DFT results

Task: estimate the SevenNet-l3i5 (machine-learned potential) result for the (101) surface plane of RhPd5 (space group P4/mmm) (8.0 Å thick film).
Answer: E_surf 1.22 J/m^2